First-principles data

formula & symmetry & expt. & theory & E$_{form}$ [eV/atom] \\
\hline
orthorhombic Cs$_{2}$CdGe$_{3}$S$_{8}$ & P2$_{1}$2$_{1}$2$_{1}$ & - & DFT (PBEsol) & -0.71 \\
orthorhombic trichromium dicarbide & Pnma & formation enthalpy -87.8 kJ/mol (orthorhombic, 298 K) & vdW-DF-cx & -0.22 \\